Task: estimate the DFT-PBEsol result for the band of the C-C stretch of CH bonded to two C and Mg (mixed with the bend of CH bonded to two C and Mg; the higher in wavenumber of 2 such; 2 modes per cell) at the reacting site after the step O-SiMe3* + MgCp2 → O-Mg(C5H5)* + Si(C5H5)Me3 (earlier: SiMe3(NMe2) binds at O-H and loses NMe2 as HNMe2) on hydroxylated α-cristobalite SiO2(101) (single silanols, 4.9 OH/nm²) (1.6 nm² cell) (remark: not checked against measurements; the product may have lower forms; rough, from few k-points).
Answer: infrared intensity (per cell, summed over both in-plane directions) 0.3 km/mol